- (112̄0)-oriented MgSnAs₂ surface (space group R3m, rhombohedral), film 6.4 angstroms in thickness: revPBE (remark: doubtful: it includes the strain energy of another functional's geometry) specific surface energy 0.46 J/m²
- MoPt2 (space group Immm), (001) surface, 12.5 Å film: MEAM (force field) specific surface energy 2.66 J/m²
- CdZrCSe (space group P3m1), (11-20) surface, 4.0 Å film: r2SCAN (remark: doubtful: it includes the strain energy of another functional's geometry) specific surface energy 0.62 J/m²
- (100)-oriented lithium calcium silicate surface (space group I4̄2m, tetragonal), film 7.6 angstroms in thickness: rigid-ion Morse (force field) specific surface energy 1.26 J/m²